[DFT (r2SCAN)] tetragonal SrAu3Sn (space group I4mm, No. 107): L* = 86, CIE a* = -7, b* coordinate in CIELAB colour space = 9, chroma C* = 11
[DFT (r2SCAN)] BaY2Mg3 (space group P4/mmm): optical reflectivity R at 450 nm = 56 %, optical reflectivity R at 550 nm = 52 %, optical reflectivity R at 633 nm = 52 %, optical reflectivity R at 650 nm = 54 %